Relaxed structures from a DFT study of AlHCp adsorbed on Al/Cu-terminated η2-CuAl(001) (axes b < c < a)

They can include metastable forms and reference structures, such as a clean host or a free molecule. Learned potentials proposed many of the starting structures, and made any amorphous part.

A slab (Al61C5Cu55H6), relaxed in rev-vdW-DF2 with the first 80 atoms held:
127
Lattice="11.861 0 0 -5.7262 10.3872 0 0 0 30" pbc="T T F"
Al 3.222 1.439 6
Cu 5.719 1.651 6.026
Al -0.295 3.516 6
Cu 2.202 3.728 6.026
Al 8.048 5.594 6
Cu -1.315 5.806 6.026
Al 4.531 7.671 6
Cu 7.028 7.883 6.026
Al 1.013 9.749 6
Cu 3.511 9.961 6.026
Al 8.217 1.863 6.053
Al 4.699 3.94 6.053
Al 1.182 6.018 6.053
Al -2.335 8.095 6.053
Al 6.008 10.173 6.053
Cu 1.074 1.818 7.314
Cu 9.417 3.895 7.314
Cu 5.9 5.973 7.314
Cu 2.382 8.05 7.314
Cu -1.135 10.128 7.314
Cu 10.333 1.429 7.399
Cu 6.815 3.507 7.399
Cu 3.298 5.584 7.399
Cu -0.219 7.662 7.399
Cu -3.737 9.739 7.399
Al 5.745 1.694 8.638
Al 2.228 3.772 8.638
Al -1.29 5.849 8.638
Al 7.054 7.926 8.638
Al 3.536 10.004 8.638
Al 2.954 0.985 8.86
Al -0.563 3.063 8.86
Al 7.78 5.14 8.86
Al 4.263 7.217 8.86
Al 0.745 9.295 8.86
Al 0.163 0.276 9.083
Al 8.507 2.353 9.083
Al 4.989 4.431 9.083
Al 1.472 6.508 9.083
Al -2.046 8.586 9.083
Cu 7.436 0.541 10.321
Cu 3.919 2.618 10.321
Cu 0.401 4.696 10.321
Cu -3.116 6.773 10.321
Cu 5.227 8.851 10.321
Cu 4.834 0.152 10.406
Cu 1.317 2.229 10.406
Cu -2.201 4.307 10.406
Cu 6.143 6.384 10.406
Cu 2.625 8.462 10.406
Al 9.552 0.107 11.668
Cu 0.189 0.319 11.694
Al 2.686 0.531 11.72
Al 6.035 2.185 11.668
Cu 8.532 2.397 11.694
Al -0.832 2.608 11.72
Al 2.517 4.262 11.668
Cu 5.015 4.474 11.694
Al 7.512 4.686 11.72
Al -1 6.34 11.668
Cu 1.497 6.551 11.694
Al 3.995 6.763 11.72
Al -4.518 8.417 11.668
Cu -2.02 8.629 11.694
Al 0.477 8.841 11.72
Cu 7.404 0.486 12.982
Cu 3.886 2.564 12.982
Cu 0.369 4.641 12.982
Cu -3.148 6.718 12.982
Cu 5.195 8.796 12.982
Cu 4.802 0.097 13.067
Cu 1.284 2.175 13.067
Cu -2.233 4.252 13.067
Cu 6.111 6.33 13.067
Cu 2.593 8.407 13.067
Al 0.214 0.362 14.305
Al 8.557 2.44 14.305
Al 5.04 4.517 14.305
Al 1.523 6.595 14.305
Al -1.995 8.672 14.305
Al 5.781 1.756 14.542
Al 2.271 3.839 14.521
Al 3.579 10.068 14.527
Al -1.261 5.861 14.595
Al 7.07 7.974 14.562
Al 2.981 1.033 14.745
Al -0.504 3.072 14.732
Al 4.254 7.267 14.728
Al 0.775 9.342 14.744
Al 7.796 5.203 14.778
Cu 10.248 1.285 16.063
Cu 6.738 3.371 16.088
Cu 3.213 5.44 16.065
Cu -2.868 7.186 16.056
Cu -0.327 7.544 16.055
Cu -3.791 9.59 16.062
Cu 7.689 0.984 16.179
Cu 4.186 3.052 16.18
Cu 0.669 5.122 16.156
Cu 5.487 9.288 16.183
Al 0.59 0.962 17.127
Al 8.96 3.11 17.118
Al 5.418 5.168 17.126
Al 1.864 7.212 17.121
Cu 3.046 1.123 17.244
Cu -0.454 3.191 17.231
Cu 4.328 7.371 17.223
Cu 0.821 9.441 17.244
Al 5.489 1.259 17.298
Al 2.003 3.374 17.299
Cu 7.876 5.326 17.29
Al 3.295 9.612 17.294
Al 6.8 7.597 17.417
Al -1.687 9.196 17.403
Al -1.36 5.477 17.527
Al -2.909 6.97 18.924
H -2.079 8.505 18.95
H 5.016 7.733 20.252
H 5.44 5.088 20.517
C 5.976 7.263 20.465
C 6.201 5.863 20.607
C 7.189 7.929 20.625
H -4.515 9.007 20.631
C 7.547 5.648 20.869
C -3.634 6.93 20.866
H 8.029 4.688 21.043
H -2.745 7.138 21.471

A slab (Al61C5Cu55H6), relaxed in rev-vdW-DF2 with the first 80 atoms held:
127
Lattice="11.861 0 0 -5.7262 10.3872 0 0 0 30" pbc="T T F"
Al 3.222 1.439 6
Cu 5.719 1.651 6.026
Al -0.295 3.516 6
Cu 2.202 3.728 6.026
Al 8.048 5.594 6
Cu -1.315 5.806 6.026
Al 4.531 7.671 6
Cu 7.028 7.883 6.026
Al 1.013 9.749 6
Cu 3.511 9.961 6.026
Al 8.217 1.863 6.053
Al 4.699 3.94 6.053
Al 1.182 6.018 6.053
Al -2.335 8.095 6.053
Al 6.008 10.173 6.053
Cu 1.074 1.818 7.314
Cu 9.417 3.895 7.314
Cu 5.9 5.973 7.314
Cu 2.382 8.05 7.314
Cu -1.135 10.128 7.314
Cu 10.333 1.429 7.399
Cu 6.815 3.507 7.399
Cu 3.298 5.584 7.399
Cu -0.219 7.662 7.399
Cu -3.737 9.739 7.399
Al 5.745 1.694 8.638
Al 2.228 3.772 8.638
Al -1.29 5.849 8.638
Al 7.054 7.926 8.638
Al 3.536 10.004 8.638
Al 2.954 0.985 8.86
Al -0.563 3.063 8.86
Al 7.78 5.14 8.86
Al 4.263 7.217 8.86
Al 0.745 9.295 8.86
Al 0.163 0.276 9.083
Al 8.507 2.353 9.083
Al 4.989 4.431 9.083
Al 1.472 6.508 9.083
Al -2.046 8.586 9.083
Cu 7.436 0.541 10.321
Cu 3.919 2.618 10.321
Cu 0.401 4.696 10.321
Cu -3.116 6.773 10.321
Cu 5.227 8.851 10.321
Cu 4.834 0.152 10.406
Cu 1.317 2.229 10.406
Cu -2.201 4.307 10.406
Cu 6.143 6.384 10.406
Cu 2.625 8.462 10.406
Al 9.552 0.107 11.668
Cu 0.189 0.319 11.694
Al 2.686 0.531 11.72
Al 6.035 2.185 11.668
Cu 8.532 2.397 11.694
Al -0.832 2.608 11.72
Al 2.517 4.262 11.668
Cu 5.015 4.474 11.694
Al 7.512 4.686 11.72
Al -1 6.34 11.668
Cu 1.497 6.551 11.694
Al 3.995 6.763 11.72
Al -4.518 8.417 11.668
Cu -2.02 8.629 11.694
Al 0.477 8.841 11.72
Cu 7.404 0.486 12.982
Cu 3.886 2.564 12.982
Cu 0.369 4.641 12.982
Cu -3.148 6.718 12.982
Cu 5.195 8.796 12.982
Cu 4.802 0.097 13.067
Cu 1.284 2.175 13.067
Cu -2.233 4.252 13.067
Cu 6.111 6.33 13.067
Cu 2.593 8.407 13.067
Al 0.214 0.362 14.305
Al 8.557 2.44 14.305
Al 5.04 4.517 14.305
Al 1.523 6.595 14.305
Al -1.995 8.672 14.305
Al 5.788 1.757 14.526
Al -1.254 5.923 14.527
Al 7.093 7.991 14.53
Al 3.57 10.066 14.537
Al 2.25 3.796 14.595
Al 3.008 0.993 14.729
Al -0.574 3.114 14.739
Al 4.294 7.269 14.746
Al 0.769 9.339 14.745
Al 7.808 5.19 14.758
Cu 10.254 1.282 16.077
Cu 4.162 3.042 16.129
Cu 6.734 3.365 16.074
Cu 0.656 5.103 16.099
Cu 3.192 5.478 16.052
Cu -0.279 7.513 16.076
Cu -3.825 9.596 16.067
Cu 7.696 0.976 16.174
Cu -2.855 7.206 16.175
Cu 5.477 9.285 16.181
Al 0.604 1.015 17.129
Al 8.939 3.073 17.116
Al 5.401 5.145 17.093
Al -1.623 9.289 17.116
Cu 3.051 1.132 17.228
Cu -0.465 3.222 17.238
Cu 0.825 9.451 17.244
Al 5.508 1.321 17.307
Cu 7.876 5.294 17.266
Al -1.487 5.47 17.308
Cu 4.342 7.356 17.255
Al 6.818 7.535 17.303
Al 3.269 9.559 17.285
Al 1.811 7.142 17.399
Al 2.039 3.414 17.518
H 1.65 6.482 18.981
Al 2.71 5.07 19.322
H 5.658 4.396 20.052
C 4.709 4.603 20.546
H 4.603 6.853 20.477
C 4.143 5.904 20.742
H 3.94 2.568 21.023
C 3.824 3.647 21.087
C 2.894 5.726 21.422
C 2.701 4.33 21.615
H 2.221 6.522 21.732
H 1.822 3.87 22.061

A slab (Al61C5Cu55H6), relaxed in rev-vdW-DF2 with the first 80 atoms held:
127
Lattice="11.861 0 0 -5.7262 10.3872 0 0 0 30" pbc="T T F"
Al 3.222 1.439 6
Cu 5.719 1.651 6.026
Al -0.295 3.516 6
Cu 2.202 3.728 6.026
Al 8.048 5.594 6
Cu -1.315 5.806 6.026
Al 4.531 7.671 6
Cu 7.028 7.883 6.026
Al 1.013 9.749 6
Cu 3.511 9.961 6.026
Al 8.217 1.863 6.053
Al 4.699 3.94 6.053
Al 1.182 6.018 6.053
Al -2.335 8.095 6.053
Al 6.008 10.173 6.053
Cu 1.074 1.818 7.314
Cu 9.417 3.895 7.314
Cu 5.9 5.973 7.314
Cu 2.382 8.05 7.314
Cu -1.135 10.128 7.314
Cu 10.333 1.429 7.399
Cu 6.815 3.507 7.399
Cu 3.298 5.584 7.399
Cu -0.219 7.662 7.399
Cu -3.737 9.739 7.399
Al 5.745 1.694 8.638
Al 2.228 3.772 8.638
Al -1.29 5.849 8.638
Al 7.054 7.926 8.638
Al 3.536 10.004 8.638
Al 2.954 0.985 8.86
Al -0.563 3.063 8.86
Al 7.78 5.14 8.86
Al 4.263 7.217 8.86
Al 0.745 9.295 8.86
Al 0.163 0.276 9.083
Al 8.507 2.353 9.083
Al 4.989 4.431 9.083
Al 1.472 6.508 9.083
Al -2.046 8.586 9.083
Cu 7.436 0.541 10.321
Cu 3.919 2.618 10.321
Cu 0.401 4.696 10.321
Cu -3.116 6.773 10.321
Cu 5.227 8.851 10.321
Cu 4.834 0.152 10.406
Cu 1.317 2.229 10.406
Cu -2.201 4.307 10.406
Cu 6.143 6.384 10.406
Cu 2.625 8.462 10.406
Al 9.552 0.107 11.668
Cu 0.189 0.319 11.694
Al 2.686 0.531 11.72
Al 6.035 2.185 11.668
Cu 8.532 2.397 11.694
Al -0.832 2.608 11.72
Al 2.517 4.262 11.668
Cu 5.015 4.474 11.694
Al 7.512 4.686 11.72
Al -1 6.34 11.668
Cu 1.497 6.551 11.694
Al 3.995 6.763 11.72
Al -4.518 8.417 11.668
Cu -2.02 8.629 11.694
Al 0.477 8.841 11.72
Cu 7.404 0.486 12.982
Cu 3.886 2.564 12.982
Cu 0.369 4.641 12.982
Cu -3.148 6.718 12.982
Cu 5.195 8.796 12.982
Cu 4.802 0.097 13.067
Cu 1.284 2.175 13.067
Cu -2.233 4.252 13.067
Cu 6.111 6.33 13.067
Cu 2.593 8.407 13.067
Al 0.214 0.362 14.305
Al 8.557 2.44 14.305
Al 5.04 4.517 14.305
Al 1.523 6.595 14.305
Al -1.995 8.672 14.305
Al 5.793 1.762 14.534
Al 2.289 3.841 14.515
Al -1.273 5.922 14.535
Al 7.091 7.999 14.523
Al 3.573 10.069 14.533
Al 7.787 5.199 14.745
Al 2.989 1.044 14.763
Al -0.517 3.095 14.759
Al 4.289 7.269 14.764
Al 0.777 9.351 14.764
Cu 10.254 1.286 16.048
Cu 6.75 3.364 16.078
Cu 0.628 5.126 16.112
Cu 3.211 5.439 16.089
Cu -0.298 7.519 16.071
Cu -3.813 9.601 16.057
Cu 7.711 0.994 16.213
Cu 4.183 3.059 16.189
Cu -2.85 7.218 16.174
Cu 5.489 9.279 16.181
Al 0.59 0.969 17.127
Al 5.434 5.154 17.111
Al 1.89 7.213 17.135
Al -1.619 9.31 17.12
Al 8.973 3.112 17.152
Cu 7.899 5.301 17.243
Cu 3.04 1.149 17.275
Al 5.515 1.303 17.31
Cu -0.454 3.185 17.261
Al 1.991 3.396 17.309
Cu 4.359 7.367 17.273
Al 6.843 7.537 17.311
Cu 0.843 9.45 17.269
Al 3.314 9.612 17.315
Al -1.479 5.58 17.474
H -1.06 5.656 19.122
Al -0.551 3.847 19.483
H 10.952 1.112 20.919
H 1.569 2.154 20.943
C -0.651 2.142 21.154
C 0.649 2.688 21.166
H 9.197 3.101 21.44
C -1.582 3.196 21.395
C 0.543 4.092 21.412
H 1.368 4.796 21.487
C -0.842 4.399 21.59
H -1.258 5.382 21.796

A slab (Al61C5Cu55H6), relaxed in rev-vdW-DF2 with the first 80 atoms held:
127
Lattice="11.861 0 0 -5.7262 10.3872 0 0 0 30" pbc="T T F"
Al 3.222 1.439 6
Cu 5.719 1.651 6.026
Al -0.295 3.516 6
Cu 2.202 3.728 6.026
Al 8.048 5.594 6
Cu -1.315 5.806 6.026
Al 4.531 7.671 6
Cu 7.028 7.883 6.026
Al 1.013 9.749 6
Cu 3.511 9.961 6.026
Al 8.217 1.863 6.053
Al 4.699 3.94 6.053
Al 1.182 6.018 6.053
Al -2.335 8.095 6.053
Al 6.008 10.173 6.053
Cu 1.074 1.818 7.314
Cu 9.417 3.895 7.314
Cu 5.9 5.973 7.314
Cu 2.382 8.05 7.314
Cu -1.135 10.128 7.314
Cu 10.333 1.429 7.399
Cu 6.815 3.507 7.399
Cu 3.298 5.584 7.399
Cu -0.219 7.662 7.399
Cu -3.737 9.739 7.399
Al 5.745 1.694 8.638
Al 2.228 3.772 8.638
Al -1.29 5.849 8.638
Al 7.054 7.926 8.638
Al 3.536 10.004 8.638
Al 2.954 0.985 8.86
Al -0.563 3.063 8.86
Al 7.78 5.14 8.86
Al 4.263 7.217 8.86
Al 0.745 9.295 8.86
Al 0.163 0.276 9.083
Al 8.507 2.353 9.083
Al 4.989 4.431 9.083
Al 1.472 6.508 9.083
Al -2.046 8.586 9.083
Cu 7.436 0.541 10.321
Cu 3.919 2.618 10.321
Cu 0.401 4.696 10.321
Cu -3.116 6.773 10.321
Cu 5.227 8.851 10.321
Cu 4.834 0.152 10.406
Cu 1.317 2.229 10.406
Cu -2.201 4.307 10.406
Cu 6.143 6.384 10.406
Cu 2.625 8.462 10.406
Al 9.552 0.107 11.668
Cu 0.189 0.319 11.694
Al 2.686 0.531 11.72
Al 6.035 2.185 11.668
Cu 8.532 2.397 11.694
Al -0.832 2.608 11.72
Al 2.517 4.262 11.668
Cu 5.015 4.474 11.694
Al 7.512 4.686 11.72
Al -1 6.34 11.668
Cu 1.497 6.551 11.694
Al 3.995 6.763 11.72
Al -4.518 8.417 11.668
Cu -2.02 8.629 11.694
Al 0.477 8.841 11.72
Cu 7.404 0.486 12.982
Cu 3.886 2.564 12.982
Cu 0.369 4.641 12.982
Cu -3.148 6.718 12.982
Cu 5.195 8.796 12.982
Cu 4.802 0.097 13.067
Cu 1.284 2.175 13.067
Cu -2.233 4.252 13.067
Cu 6.111 6.33 13.067
Cu 2.593 8.407 13.067
Al 0.214 0.362 14.305
Al 8.557 2.44 14.305
Al 5.04 4.517 14.305
Al 1.523 6.595 14.305
Al -1.995 8.672 14.305
Al 2.261 3.84 14.526
Al -1.251 5.909 14.536
Al 7.09 7.992 14.529
Al 3.583 10.072 14.527
Al 5.755 1.722 14.6
Al 2.934 1.034 14.727
Al -0.535 3.105 14.745
Al 7.81 5.194 14.748
Al 0.796 9.31 14.739
Al 4.292 7.266 14.757
Cu 7.67 0.962 16.103
Cu 10.232 1.304 16.076
Cu 4.17 3.034 16.12
Cu 6.774 3.365 16.054
Cu 3.214 5.444 16.075
Cu -0.311 7.521 16.078
Cu -3.82 9.592 16.066
Cu 0.657 5.134 16.174
Cu -2.859 7.199 16.179
Cu 5.48 9.288 16.175
Al 0.574 0.986 17.116
Al 5.413 5.135 17.1
Al 1.892 7.234 17.117
Al -1.614 9.325 17.13
Cu 3.034 1.139 17.225
Cu -0.463 3.209 17.244
Cu 0.835 9.458 17.238
Al 2.016 3.384 17.306
Cu 7.861 5.274 17.261
Al -1.551 5.401 17.287
Cu 4.35 7.376 17.263
Al 6.823 7.529 17.304
Al 3.298 9.647 17.308
Al 8.907 2.96 17.396
Al 5.516 1.352 17.521
H 8.391 2.518 18.978
Al 6.644 2.836 19.243
H 4.918 5.324 19.972
C 5.374 4.463 20.462
H 7.532 5.096 20.634
H 3.658 3.072 20.746
C 6.765 4.339 20.786
C 4.708 3.303 20.911
C 6.934 3.073 21.44
C 5.661 2.445 21.504
H 7.871 2.682 21.831
H 5.47 1.448 21.891

A slab (Al61C5Cu55H6), relaxed in rev-vdW-DF2 with the first 80 atoms held:
127
Lattice="11.861 0 0 -5.7262 10.3872 0 0 0 30" pbc="T T F"
Al 3.222 1.439 6
Cu 5.719 1.651 6.026
Al -0.295 3.516 6
Cu 2.202 3.728 6.026
Al 8.048 5.594 6
Cu -1.315 5.806 6.026
Al 4.531 7.671 6
Cu 7.028 7.883 6.026
Al 1.013 9.749 6
Cu 3.511 9.961 6.026
Al 8.217 1.863 6.053
Al 4.699 3.94 6.053
Al 1.182 6.018 6.053
Al -2.335 8.095 6.053
Al 6.008 10.173 6.053
Cu 1.074 1.818 7.314
Cu 9.417 3.895 7.314
Cu 5.9 5.973 7.314
Cu 2.382 8.05 7.314
Cu -1.135 10.128 7.314
Cu 10.333 1.429 7.399
Cu 6.815 3.507 7.399
Cu 3.298 5.584 7.399
Cu -0.219 7.662 7.399
Cu -3.737 9.739 7.399
Al 5.745 1.694 8.638
Al 2.228 3.772 8.638
Al -1.29 5.849 8.638
Al 7.054 7.926 8.638
Al 3.536 10.004 8.638
Al 2.954 0.985 8.86
Al -0.563 3.063 8.86
Al 7.78 5.14 8.86
Al 4.263 7.217 8.86
Al 0.745 9.295 8.86
Al 0.163 0.276 9.083
Al 8.507 2.353 9.083
Al 4.989 4.431 9.083
Al 1.472 6.508 9.083
Al -2.046 8.586 9.083
Cu 7.436 0.541 10.321
Cu 3.919 2.618 10.321
Cu 0.401 4.696 10.321
Cu -3.116 6.773 10.321
Cu 5.227 8.851 10.321
Cu 4.834 0.152 10.406
Cu 1.317 2.229 10.406
Cu -2.201 4.307 10.406
Cu 6.143 6.384 10.406
Cu 2.625 8.462 10.406
Al 9.552 0.107 11.668
Cu 0.189 0.319 11.694
Al 2.686 0.531 11.72
Al 6.035 2.185 11.668
Cu 8.532 2.397 11.694
Al -0.832 2.608 11.72
Al 2.517 4.262 11.668
Cu 5.015 4.474 11.694
Al 7.512 4.686 11.72
Al -1 6.34 11.668
Cu 1.497 6.551 11.694
Al 3.995 6.763 11.72
Al -4.518 8.417 11.668
Cu -2.02 8.629 11.694
Al 0.477 8.841 11.72
Cu 7.404 0.486 12.982
Cu 3.886 2.564 12.982
Cu 0.369 4.641 12.982
Cu -3.148 6.718 12.982
Cu 5.195 8.796 12.982
Cu 4.802 0.097 13.067
Cu 1.284 2.175 13.067
Cu -2.233 4.252 13.067
Cu 6.111 6.33 13.067
Cu 2.593 8.407 13.067
Al 0.214 0.362 14.305
Al 8.557 2.44 14.305
Al 5.04 4.517 14.305
Al 1.523 6.595 14.305
Al -1.995 8.672 14.305
Al 5.776 1.784 14.505
Al 2.267 3.844 14.522
Al -1.255 5.92 14.526
Al 7.096 7.994 14.529
Al 3.594 10.069 14.518
Al 2.994 1.038 14.76
Al -0.533 3.113 14.766
Al 7.811 5.197 14.764
Al 4.29 7.267 14.751
Al 0.775 9.356 14.79
Cu 7.69 0.974 16.149
Cu 10.243 1.284 16.086
Cu 6.732 3.37 16.07
Cu 0.65 5.123 16.147
Cu 3.2 5.45 16.07
Cu -0.266 7.509 16.052
Cu -3.818 9.599 16.076
Cu 4.166 3.062 16.16
Cu -2.851 7.218 16.192
Cu 5.478 9.29 16.183
Al 0.593 1 17.117
Al 8.929 3.074 17.127
Al 5.399 5.146 17.117
Al -1.603 9.309 17.11
Cu 3.053 1.143 17.268
Al 5.513 1.343 17.298
Cu -0.473 3.218 17.275
Al 1.998 3.394 17.307
Cu 7.87 5.299 17.271
Al -1.51 5.469 17.306
Cu 4.337 7.363 17.252
Al 6.809 7.534 17.299
Cu 0.822 9.483 17.318
Al 3.259 9.545 17.277
Al 1.85 7.089 17.402
H 1.387 6.887 19.034
Al 0.427 8.456 19.381
H -2.576 8.208 20.003
C -1.633 8.385 20.516
H 4.187 0.224 20.658
H -0.841 6.297 20.791
C -0.713 7.37 20.92
C -1.101 9.643 20.893
C 0.404 8.019 21.534
C 0.157 9.426 21.503
H 0.837 10.194 21.863
H 1.276 7.525 21.955
